We ran r²SCAN on a (001)-oriented orthorhombic intermetallic Ta2NbRu3 surface (Pmma) and found that its electron work function is 4.44 eV.
When KTbTe2 (R-3m) is calculated with r²SCAN, the bulk modulus B0 is 30 GPa.